DFT results

formula & symmetry & system & theory & remark & result \\
\hline
ordered Hf1.5Ti0.5IrAl8 & I4mm, tetragonal & - & r2SCAN+D3(BJ)-ATM & - & ΔHf -0.5 eV atom⁻¹ \\
NiF2 & Cmmm, orthorhombic & aluminum-for-nickel substitution, on 1 of 8 sublattice sites & PBEsol+U & doubtful: the moment doesn't fit the electron count, so bands are partly filled on this k-mesh & total magnetization of the cell 1.783 Bohr magnetons; largest on-site spin moment 1.752 Bohr magnetons \\
UB2 & P6/mmm & Nb substituting for U, 1 in 12 & GGA-PBEsol & - & energy of substitution 0.2 eV \\
Ba2InTe4 & P2_1/m, monoclinic & lanthanum-for-barium substitution (11-fold site), on 1 of 8 sublattice sites & HSE & doubtful & energy of substitution 0.3 eV \\
ScTaC2 & Pmmn, orthorhombic & neutral vacant tantalum site, 32-atom host supercell, chemical potentials taken from the elemental phases & PET-OMAD-S (machine-learned potential) & - & formation enthalpy 9.3 eV \\
(001) Ag4Zn surface & C2/m, monoclinic & 9.0 Å thick layer & vdW-DF3-opt2 & - & work function φ 4.4 eV \\
Sr3InO & Pm-3m, cubic & neutral vacant oxygen site, 40-atom host supercell, chemical potentials taken from the elemental phases & r2SCAN+D4 & - & formation enthalpy 6.5 eV \\
ZrTaO4 & P-1, triclinic & niobium-for-zirconium substitution, on 1 of 6 sublattice sites & HSE & - & near-Fermi-level density of states (DOS, window half-width ≈ 0.4 eV) 0.162 states/eV per atom \\
Sc2Zr2O7 & C2/m & (010) surface, 4.4 Å film & DFT-LDA & - & conduction band minimum below the vacuum level 2.9 eV \\
Cs6Na3Ir3O2Cl16 & P-1 & far pair & r2SCAN+D3(BJ) & - & calculated energy separation between the highest filled and lowest empty states 0.693 eV \\
CaAl2O4 & P2_1/m, monoclinic & platinum-for-aluminum substitution (site 2 of 2), Pt doping level: 6.25% & r2SCAN+D3(BJ) & - & calculated largest gap near EF 1.814 eV; calculated energy separation between the highest filled and lowest empty states 1.460 eV \\
AlB2-type CrB2 & - & aluminum-for-chromium substitution, Al doping level: 12.5% & PBEsol+DMFT & - & largest local d moment surviving at long times in the paramagnet 1.185 Bohr magnetons; max. instantaneous d moment 2.198 Bohr magnetons \\